Cu2TlAlSe3S (P1) was studied in rev-vdW-DF2 (remark: doubtful: it includes the strain energy of another functional's geometry), where its formation energy referenced to the I$\bar{4}$ phases of Cu$_{2}$TlAlSe$_{4}$ and Cu$_{2}$TlAlS$_{4}$ equals 1.671 meV atom⁻¹.